HISS gives H_i near the Al2O3/GaAs(001) interface with As termination (8.8 Å into the GaAs from interface 1, the upper As-terminated (001) face of GaAs against Al2O3, bonded to 1 As + 1 Ga at charge +1, bonded to 1 Ga at charge -1) (remark: one site in one model; the same calculation in HSE06 missed its lab check) an effective correlation energy U (charge 0) of -0.86 eV.